Computed values

Calculations on La3Cu2 in I4/mmm with OFR2 (remark: doubtful: it includes the strain energy of another functional's geometry) yield a formation energy per atom of -0.08 eV atom⁻¹.
With SG4, we obtain for HfZr3Ti4Ge4 in Amm2 (remark: doubtful: it includes the strain energy of another functional's geometry) a formation energy per atom of -0.82 eV atom⁻¹.
Calculations on ScAgAs2 in P4/nmm with LDA (remark: doubtful: it includes the strain energy of another functional's geometry) yield a formation energy per atom of -0.66 eV atom⁻¹.
With rVV10, we obtain for Co4Se4Br3Cl in P1 (remark: doubtful: it relaxed to a cell whose proportions differ from the given one's by over 8%) a formation energy per atom of -0.49 eV atom⁻¹.
Calculations on Ti2Ni in Cmcm with OFR2 (remark: doubtful: it includes the strain energy of another functional's geometry) yield a formation energy per atom of -0.29 eV atom⁻¹. Measurements on Ti2Ni (Fd-3m) find a formation enthalpy of -20 kcal/mol (298 K).
Calculations on Mg2Zn3S4Se in Cm with MACE-MPA-0 (machine-learned potential) yield a formation energy per atom of -1.02 eV atom⁻¹.
Calculations on RhCoPt2 in R-3m with PET-OMat-S (machine-learned potential) yield a formation energy per atom of -0.02 eV atom⁻¹.
With WC, we obtain for Ru7Rh2Pt in P-6m2 (remark: doubtful: it includes the strain energy of another functional's geometry) a formation energy per atom of 0.00 eV atom⁻¹.
With HSE06, we obtain for K2NaZnF6 in Fm-3m (remark: doubtful: it includes the strain energy of another functional's geometry) a formation energy per atom of -2.39 eV atom⁻¹.
With PBEsol, we obtain for Cs2GeCl5I in I4mm a formation energy per atom of -1.42 eV atom⁻¹.
Calculations on BaMgZn2Ga2 in P-3m1 with r2SCAN yield a formation energy per atom of -0.34 eV atom⁻¹.
Calculations on NiPdAuZn3 in I4/mmm with SevenNet-0 (machine-learned potential) (remark: doubtful: it relaxed to a cell whose proportions differ from the given one's by over 8%) yield a formation energy per atom of -0.36 eV atom⁻¹.